Ag3Na3Sb2 [No. 166] was studied in rev-vdW-DF2 (remark: doubtful: the gap is so narrow that the bands may be inverted), where its electron effective mass m* equals 0.23 m₀.

Ca3La4O9 [R32] was studied in GGA-PBEsol, where its electron effective mass m* equals 0.52 m₀.